Calculated properties

According to GGA-PBEsol, the hexagonal Cd3Gd(10-10) surface in P6_3/mmc (11.4 Å slab) has a work function of 3.27 eV.
At the r²SCAN level, the orthorhombic Ni3V2(001) surface in Cmcm (6.1 Å slab) (remark: doubtful) shows a work function of 4.72 eV.